Simulation summary

crystal; space group; system; functional; remark; electron band mass [m0]; experiment
InB5N3P3; Amm2; -; PBE+D3(BJ); -; 0.13; -
MoSSe3W; No. 156; -2.25% biaxial strain parallel to (0001), zero out-of-plane strain; PBE+D3(BJ); -; 0.42; -
orthorhombic tridymite (SiO2); C2221; +1.5% uniaxial strain along [010]; GLLB-SC; -; 0.59; SiO2 (amorphous): electron mass 0.5 m_e (film, tunnelling effective mass, thermally grown thin oxide, Fowler-Nordheim tunnelling)
bismuth oxysulphide; No. 139; with the lattice vectors of Bi2O2Se; PBE; -; 0.19; -
ScTaO4; P21/c; -; PBE; -; 1.41; -
GeC; P63/mmc; -; GFN1-xTB (tight binding); doubtful: it relaxed to a cell whose proportions differ from the given one's by over 8%; 0.51; -
MgZn4Se3Te2; R3m; on the lattice of MgCd4Se3Te2; SCAN; -; 0.10; -
Cl6PbSi; No. 149; -; PBEsol+D3; doubtful; 1.57; -
CrKO7P2; No. 5; -; r²SCAN; doubtful; 2.51; -
GeSi5; No. 10; -; GFN1-xTB (tight binding); -; 0.39; -
Na2YTe2F; Cmmm; -; PBEsol; -; 0.33; -
Na3V6N11; P4bm; +1.2% biaxial strain in the (100) plane; PBEsol; -; 1.45; -
thallium arsenic selenide; No. 160; -; r²SCAN; -; 0.35; -
rock-salt rubidium iodide; No. 225; P = 4.5 GPa; rSCAN; -; 0.47; RbI (Fm-3m) at ambient pressure: electron mass 0.72 m_e (polaron mass, cyclotron resonance)
O5SnW; No. 31; -; PBE; -; 0.75; -
HfO6SnSr2; No. 124; -; PBE; -; 0.44; -
As8Ge3K4Na4Si; No. 5; under biaxial strain of -3.6% in the (001) plane; PBE; -; 1.06; -
O4SiSn; No. 113; with the lattice vectors of SnGeO4; PBEsol; -; 0.22; -
O12PbSb4Sr; No. 162; -; PBEsol; -; 0.39; -
AlGaHgS4; No. 3; [010], [100] shear strain component = +1.5%; PBEsol; -; 0.21; -
Sr2MgWO6; I4/m; -; mBJ; doubtful; 1.80; -
Mn2STe; No. 6; +1.5% uniaxial deformation along [100], cell otherwise fixed; r2SCAN+rVV10; -; 1.42; -
Ba2ZrSnO6; P4/mmm; -; AM05; -; 0.31; -
Al4P3Sb; No. 38; -; PBE; -; 0.30; -
NaCl-type silver monochloride; -; under biaxial strain of +2.4% in the (111) plane; WC+SOC; -; 0.25; unstrained AgCl (Fm-3m): electron mass 0.43 m_e (polaron mass, cyclotron resonance)
AlGaO3; Cm; -; PBEsol; -; 0.40; -
gallium(III) phosphate; No. 82; +3.6% uniaxial deformation along [110], cell otherwise fixed; rSCAN; -; 0.56; -
Hf3S4Se2; No. 156; -; PBE+D3(BJ); -; 0.53; -
Al2LuO6Y; No. 123; -; PBE; -; 0.47; -
Lu8O8STe3; No. 123; -; mBJ; -; 1.09; -
NbO5Ta; No. 107; P = 8 GPa; PBEsol; -; 0.38; -
BiLi3O4; No. 31; -; TPSS; -; 0.51; -